[r2SCAN+rVV10] orthorhombic Ba2MnHfSe5 (Cmc21, #36): average partial charge on barium by Bader partitioning = 1.44 e, average partial charge on manganese by Bader partitioning = 1.07 e, average partial charge on hafnium by Bader partitioning = 2.11 e, average partial charge on selenium by Bader partitioning = -1.22 e
[r²SCAN] hexagonal CaCuAl (P-62m, #189): average partial charge on calcium by Bader partitioning = 1.31 e, average partial charge on copper by Bader partitioning = -1.47 e, average partial charge on aluminum by Bader partitioning = 0.17 e
[r2SCAN+rVV10] triclinic C12H12FN5O3 (P-1, #2): average partial charge on carbon by Bader partitioning = 0.59 e, average partial charge on hydrogen by Bader partitioning = 0.34 e, average partial charge on oxygen by Bader partitioning = -1.26 e, average partial charge on nitrogen by Bader partitioning = -1.34 e, average partial charge on fluorine by Bader partitioning = -0.69 e
[r²SCAN] TmB2C2 (P4/mbm): average partial charge on thulium by Bader partitioning = 1.83 e, average partial charge on boron by Bader partitioning = 1.74 e, average partial charge on carbon by Bader partitioning = -2.65 e
[r²SCAN] Ag5MnSe5 (C2/m): average partial charge on silver by Bader partitioning = 0.38 e, average partial charge on manganese by Bader partitioning = 1.20 e, average partial charge on selenium by Bader partitioning = -0.62 e
[r²SCAN] monoclinic Ni2MnTe3 (C2/m, #12): average partial charge on nickel by Bader partitioning = 0.04 e, average partial charge on manganese by Bader partitioning = 0.88 e, average partial charge on tellurium by Bader partitioning = -0.32 e
[r²SCAN] TbFe2Ge2 (I4/mmm): average partial charge on terbium by Bader partitioning = 1.56 e, average partial charge on iron by Bader partitioning = 0.18 e, average partial charge on germanium by Bader partitioning = -0.96 e
[r2SCAN+rVV10] rhombohedral AgSn2Bi (R-3m, #166): average partial charge on silver by Bader partitioning = -0.15 e, average partial charge on tin by Bader partitioning = 0.07 e, average partial charge on bismuth by Bader partitioning = 0.01 e
[r²SCAN] rhombohedral AuSiP (R3m, #160): average partial charge on gold by Bader partitioning = -0.36 e, average partial charge on silicon by Bader partitioning = 1.79 e, average partial charge on phosphorus by Bader partitioning = -1.43 e
[r²SCAN] tetragonal MnRu4Al5 (P4/mmm, #123): average partial charge on manganese by Bader partitioning = -0.27 e, average partial charge on ruthenium by Bader partitioning = -2.28 e, average partial charge on aluminum by Bader partitioning = 1.88 e
[r²SCAN] CaLa12Ni6 (Im-3): average partial charge on calcium by Bader partitioning = 0.77 e, average partial charge on lanthanum by Bader partitioning = 0.66 e, average partial charge on nickel by Bader partitioning = -1.37 e
[r²SCAN] orthorhombic Ti3Pd5 (Ibam, #72): average partial charge on titanium by Bader partitioning = 1.51 e, average partial charge on palladium by Bader partitioning = -0.91 e
[r²SCAN] orthorhombic LaAsS (Pnma, #62): average partial charge on lanthanum by Bader partitioning = 1.82 e, average partial charge on arsenic by Bader partitioning = -0.53 e, average partial charge on sulfur by Bader partitioning = -1.29 e
[r²SCAN] tetragonal SrFeNiAs2 (I-4m2, #119): average partial charge on strontium by Bader partitioning = 1.44 e, average partial charge on iron by Bader partitioning = 0.50 e, average partial charge on nickel by Bader partitioning = -0.03 e, average partial charge on arsenic by Bader partitioning = -0.95 e
[r2SCAN+rVV10] rhombohedral RbTlAl2Cl8 (R-3, #148): average partial charge on rubidium by Bader partitioning = 0.89 e, average partial charge on thallium by Bader partitioning = 0.81 e, average partial charge on aluminum by Bader partitioning = 2.46 e, average partial charge on chlorine by Bader partitioning = -0.83 e
[r²SCAN] monoclinic ordered Ge0.5Si0.5 (P21, #4): average partial charge on germanium by Bader partitioning = -0.18 e, average partial charge on silicon by Bader partitioning = 0.18 e
[r2SCAN+U] rhombohedral Ca2AcUO6 (R3, #146): average partial charge on calcium by Bader partitioning = 1.58 e, average partial charge on actinium by Bader partitioning = 2.26 e, average partial charge on uranium by Bader partitioning = 2.78 e, average partial charge on oxygen by Bader partitioning = -1.37 e
[r²SCAN] monoclinic BaGd2Si2S8 (Cc, #9): average partial charge on barium by Bader partitioning = 1.54 e, average partial charge on gadolinium by Bader partitioning = 2.00 e, average partial charge on silicon by Bader partitioning = 2.71 e, average partial charge on sulfur by Bader partitioning = -1.37 e
[r²SCAN] rhombohedral K8In11 (R-3c, #167): average partial charge on potassium by Bader partitioning = 0.74 e, average partial charge on indium by Bader partitioning = -0.54 e
[r2SCAN+U] Ba2FeV2O9 (P21/m): average partial charge on barium by Bader partitioning = 1.68 e, average partial charge on iron by Bader partitioning = 2.00 e, average partial charge on vanadium by Bader partitioning = 2.25 e, average partial charge on oxygen by Bader partitioning = -1.10 e
[r²SCAN] tetragonal La2NiPd4Ga3 (P-4m2, #115): average partial charge on lanthanum by Bader partitioning = 1.60 e, average partial charge on nickel by Bader partitioning = -0.18 e, average partial charge on palladium by Bader partitioning = -0.87 e, average partial charge on gallium by Bader partitioning = 0.16 e
[r2SCAN+rVV10] monoclinic Sr6IrAu (C2/m, #12): average partial charge on strontium by Bader partitioning = 0.86 e, average partial charge on iridium by Bader partitioning = -3.02 e, average partial charge on gold by Bader partitioning = -2.15 e
[r2SCAN+rVV10] RbSm2CuSe4 (Cmcm): average partial charge on rubidium by Bader partitioning = 0.80 e, average partial charge on samarium by Bader partitioning = 1.86 e, average partial charge on copper by Bader partitioning = 0.34 e, average partial charge on selenium by Bader partitioning = -1.21 e
[r²SCAN] Li7AsN4 (P42/nmc): average partial charge on lithium by Bader partitioning = 0.86 e, average partial charge on arsenic by Bader partitioning = 2.02 e, average partial charge on nitrogen by Bader partitioning = -2.01 e